Simulation summary

SrAuGaGe2 (I4mm, No. 107) / r2SCAN / net magnetic moment 0.00 μB/atom
Zr4Rh7Ge6 (Im-3m, No. 229) / r2SCAN / net magnetic moment 0.00 μB/atom
KEuPO4 (P21/m, No. 11) / r2SCAN+rVV10 (remark: the magnetic order is undecided) / net magnetic moment 1.00 μB/atom
NaCrBr3 (Pnma) / r2SCAN+rVV10 / net magnetic moment 0.80 μB/atom
KCoCl3 (Pnma, No. 62) / r2SCAN+U / net magnetic moment 0.00 μB/atom
ordered TlBr0.5Cl0.5 (Fm-3m, No. 225) / r2SCAN / net magnetic moment 0.00 μB/atom
Sc3Zr5Co4Si8 (Pm, No. 6) / r2SCAN / net magnetic moment 0.07 μB/atom
BaI6 (P4/mcc) / PBE / net magnetic moment 0.00 μB/atom
CsInBiSb (Cmme) / r2SCAN+rVV10 / net magnetic moment 0.00 μB/atom
Eu2PCl (R-3m) / PBE / net magnetic moment 3.50 μB/atom
MnSbF8 (P-1, No. 2) / r2SCAN+U+rVV10 / net magnetic moment 0.00 μB/atom
Bi2HfO4Se (P4/mmm, No. 123) / vdW-DF-cx / net magnetic moment 0.00 μB/atom
Sr3Fe9O16 (Cm) / r2SCAN / net magnetic moment 0.50 μB/atom
Nb2Ni3Al (R-3m) / r2SCAN / net magnetic moment 0.44 μB/atom
GdAu2 (Fddd, No. 70) / r2SCAN / net magnetic moment 0.00 μB/atom
MgCoRuSn (F-43m, No. 216) / r2SCAN / net magnetic moment 0.00 μB/atom
Li3Mg2CuTl (R3m, No. 160) / r2SCAN / net magnetic moment 0.00 μB/atom
Ba4Nb2O9 (Imm2, No. 44) / r2SCAN / net magnetic moment 0.00 μB/atom
Ba2InS3Br (Ama2, No. 40) / r2SCAN+rVV10 / net magnetic moment 0.00 μB/atom
Ba2Si (Pnma, No. 62) / r2SCAN / net magnetic moment 0.00 μB/atom
P2S18 (P-1, No. 2) / r2SCAN+D4 / net magnetic moment 0.00 μB/atom
Li4HgAs2 (Ima2, No. 46) / r2SCAN / net magnetic moment 0.00 μB/atom
ReOsAl3Si (P4/mmm) / r2SCAN / net magnetic moment 0.00 μB/atom
NiAl(BO3)(CO3) (R-3, No. 148) / r2SCAN (remark: the magnetic order is undecided) / net magnetic moment 0.00 μB/atom